First-principles data

Formula & Case & Method & Remark & NQCC C_Q for ¹⁷O [MHz] & EFG asymmetry parameter η \\
\hline
a-InGaZnO4 (cooling rate 3 K/ps) & O atom (bonded to 2 In and 1 Ga; 3.31 Å from the defect) at an O vacancy holding one H (charge +1; as H on metal; the missing O was bonded to 2 Ga and 1 Zn; nearest metals Ga at 1.7 Å, Zn at 1.8 Å, Ga at 2.1 Å, Zn at 3.6 Å and In at 3.6 Å) & r2SCAN meta-GGA & such values missed their lab check; a learned potential made the glass; includes a lasting rearrangement of the glass & 3.52 & 0.28 \\